2×1 reconstruction of Si(100) saturated with one H per dimer atom, compared against amorphous SiO₂ carrying 4.1 OH per nm², initial uptake of tricarbonyl(trimethylenemethane)ruthenium with no inhibitor, precursor supplied at 10 Pa by transition-state theory on rev-vdW-DF2//r2SCAN+rVV10 (no better than guessing on published processes) (remark: this method missed its lab check on sticking probabilities; first steps on ideal surfaces, not a film's selectivity; one patch of a glass that a learned potential made; the limits are for a further step that takes 1 s or no time; the reference surface relaxed to a lower form; the slab has a lower form; this approach missed its lab check on selectivity; uptake on H-terminated Si is rough) => lower limit of log₁₀[r_uptake(H-terminated Si)/r_uptake(SiO₂)] at 250 °C -6.9, lower limit of log₁₀[r_uptake(H-terminated Si)/r_uptake(SiO₂)] at 350 °C -6.5, high end of the range of log10(rate of uptake on Si with H termination / rate on SiO₂) at 250 °C -4.6, high end of the range of log10(rate of uptake on Si with H termination / rate on SiO₂) at 350 °C -1.4